Calculated properties

| Formula | Symmetry | Method | Result |
|---|---|---|---|
| MgRh<sub>2</sub>Sn<sub>4</sub> intermetallic | #166 | DFT-r2SCAN | Mg-site V<sub>zz</sub> -2.89 ×10²¹ V/m²; η<sub>Q</sub>(Mg) 0.00; magnitude of e²qQ/h at the Mg site 13.9 MHz; highest ν<sub>NQR</sub>(Mg) 4.17 MHz; Rh-site V<sub>zz</sub> 1.82 ×10²¹ V/m²; η<sub>Q</sub>(Rh) 0.00 |
| Co<sub>2</sub>Ni<sub>5</sub>Cu intermetallic | #71 | DFT-r2SCAN | Co-site V<sub>zz</sub> 3.31 ×10²¹ V/m²; η<sub>Q</sub>(Co) 0.02; magnitude of e²qQ/h at the Co site 33.6 MHz; highest ν<sub>NQR</sub>(Co) 7.21 MHz; Cu-site V<sub>zz</sub> -1.34 ×10²¹ V/m²; η<sub>Q</sub>(Cu) 0.27 |
| Zr<sub>2</sub>TiNi<sub>3</sub>PdAs<sub>4</sub> | #6 | DFT-r2SCAN | Ti-site V<sub>zz</sub> -1.61 ×10²¹ V/m²; η<sub>Q</sub>(Ti) 0.73; magnitude of e²qQ/h at the Ti site 9.61 MHz; highest ν<sub>NQR</sub>(Ti) 1.94 MHz |
| BiNiNpO6 | P-31c | r²SCAN+U | Bi-site V<sub>zz</sub> -6.05 ×10²¹ V/m²; η<sub>Q</sub>(Bi) 0.00; magnitude of e²qQ/h at the Bi site 61.7 MHz; highest ν<sub>NQR</sub>(Bi) 10.3 MHz; Ni-site V<sub>zz</sub> -1.00 ×10²¹ V/m²; η<sub>Q</sub>(Ni) 0.00 |
| calcium zinc bismuth antimonide (Ca<sub>2</sub>ZnBiSb) | #59 | r²SCAN+rVV10 | Ca-site V<sub>zz</sub> 0.59 ×10²¹ V/m²; η<sub>Q</sub>(Ca) 0.18; magnitude of e²qQ/h at the Ca site 0.578 MHz; highest ν<sub>NQR</sub>(Ca) 0.123 MHz; Zn-site V<sub>zz</sub> 10.7 ×10²¹ V/m²; η<sub>Q</sub>(Zn) 0.15 |
| La3CoIn3Sn2 | P-62m | DFT-r2SCAN | Sn-site V<sub>zz</sub> -18.0 ×10²¹ V/m²; η<sub>Q</sub>(Sn) 0.00 |
| Rb<sub>5</sub>AsS<sub>4</sub>Cl<sub>2</sub> | #38 | r²SCAN+rVV10 | As-site V<sub>zz</sub> 1.64 ×10²¹ V/m²; η<sub>Q</sub>(As) 0.20; magnitude of e²qQ/h at the As site 12.4 MHz; highest ν<sub>NQR</sub>(As) 6.22 MHz; Cl-site V<sub>zz</sub> -1.80 ×10²¹ V/m²; η<sub>Q</sub>(Cl) 0.31 |
| Mg<sub>4</sub>Pd<sub>2</sub>Ga<sub>5</sub> intermetallic | #10 | DFT-r2SCAN | Pd-site V<sub>zz</sub> 2.44 ×10²¹ V/m²; η<sub>Q</sub>(Pd) 0.82; magnitude of e²qQ/h at the Pd site 38.9 MHz; highest ν<sub>NQR</sub>(Pd) 10.6 MHz |